Computed values

formula  space group  case  functional  result
ZrTa<sub>2</sub>VS<sub>8</sub>  #10  -  vdW-DF2  magnetic moment 0.2 Bohr magnetons per atom
Al2PAs  Pmn21  +1.2% uniaxial strain along [010]  HSE06  computed bandgap 2.2 eV